DFT results

compound	symmetry	system	method	remark	result
rhombohedral CaB2HfO6	R-3c, #167	-	DFT (PBEsol)	-	bulk modulus 120 GPa
Ni3CuAl4	P4/mmm	-	SevenNet-0 (machine-learned potential)	-	energy of formation -0.57 eV/atom
orthorhombic iridium indium boride Ir2In2B	Immm, #71	external pressure of 1.5 GPa	DFT-LDA	-	volume 15.3 Å³/atom
tetragonal strontium calcium tin oxide SrCa2SnO	P4/mmm, #123	-	vdW-DF2	-	highest zone-centre vibration of the computed cell 357.6 cm⁻¹
ScAlSi2O7	C2	on the lattice of LuAlSi2O7	HSE06 hybrid DFT	-	calculated smallest direct gap 6.338 eV
tetragonal NaBaAgVSe4	I-4, #82	-	vdW-DF-cx	-	density of states within about 0.2 eV of the Fermi level 0.458 states/eV per atom; spin polarisation near the Fermi level 99.96 %; largest spin moment on one atom 1.069 μB
monoclinic In2SnGeTe4	P2/m, #10	-	DFT (PBEsol)	-	density of states within about 0.2 eV of the Fermi level 0.431 states/eV per atom; shear modulus (Hill average) 15.82 GPa; Young's modulus (Hill average) 42.85 GPa; Poisson's ratio (Hill average) 0.354; longitudinal speed of sound in a polycrystal 3.234 km/s; transverse speed of sound in a polycrystal 1.536 km/s
tetragonal LiCa2SbO	P4/mmm, #123	-	rMS-RPBEl	-	energy of formation -1.63 eV/atom
orthorhombic Al2In2BiAsSb2	Fmm2, #42	-	DFT (PBEsol)	doubtful: the gap is so narrow that the bands may be crossed or inverted	calculated band gap 0.11 eV
MoPt4	I4/m	+0.5% biaxial strain in the (001) plane	r2SCAN meta-GGA	-	volume 15.3 Å³/atom
Pd3Au	I4/mmm	-1.5% biaxial strain in the (100) plane	HSE06 hybrid DFT	-	lowest optical phonon at the zone centre (negative if imaginary) 114.1 cm⁻¹
trigonal Mo3S3Se2Te	P3m1, #156	+1.6% [1-100] uniaxial strain	r²SCAN+D3(BJ)	without LO-TO splitting	top optical phonon 450 cm-1
TaZrC	P3m1	-	DFT (PBEsol)	-	volume 14.9 Å³/atom
rhombohedral Ta2Mo3 intermetallic	R-3m, #166	-	PET-OMat-S (machine-learned potential)	-	lowest optical phonon at the zone centre (negative if imaginary) 147.8 cm⁻¹
monoclinic ZnSiPSb	Cc, #9	(001) plane strained biaxially by +0.75%	PBEsol+D3(BJ)	-	energy relative to the unstrained cell 0.836 meV/atom; mean in-plane stress, positive in tension 0.799 GPa
Rh5Al3	Cmmm	-	PET-OMat-S (machine-learned potential)	-	bulk modulus 197 GPa